Calculated properties

At the r²SCAN+rVV10 level, C17H11LaO11 in P-1, No. 2 shows an incompressibility of 22 GPa.

According to r²SCAN+rVV10, Ge7F16 in Cc has an incompressibility of 24 GPa.

At the r2SCAN level, InZn5Sr12 in Immm, No. 71 shows an incompressibility of 20 GPa.

At the r2SCAN level, NbRhCa2O6 in P21/c, No. 14 shows an incompressibility of 186 GPa.

According to r2SCAN, Pt7Sc3Si4 in C2/m, No. 12 has an incompressibility of 184 GPa.

At the r2SCAN level, Y10Ge3Te3 in P-62m, No. 189 shows an incompressibility of 70 GPa.

At the r2SCAN level, Y4Au9Al13 in P-6m2 shows an incompressibility of 116 GPa.

At the r2SCAN level, KBa3IrO6 in R-3c shows an incompressibility of 80 GPa.

At the r2SCAN level, Sr7Ru4O19 in C2/m shows an incompressibility of 108 GPa.

At the r2SCAN level, HfTeO5 in C2/c, No. 15 shows an incompressibility of 211 GPa.

At the r2SCAN level, RhNiYB2C in I-4m2, No. 119 shows an incompressibility of 209 GPa.

According to r2SCAN, FeSi-type AlPt has an incompressibility of 204 GPa.

At the r2SCAN level, MnSc2GeC in P4/mmm, No. 123 shows an incompressibility of 109 GPa.

According to r2SCAN, Pt2IrRh in R3m, No. 160 has an incompressibility of 296 GPa.

According to r2SCAN, RuLaGeSi2 in I4mm, No. 107 has an incompressibility of 115 GPa.

According to r2SCAN, AlGa2Co in Cmcm, No. 63 has an incompressibility of 118 GPa.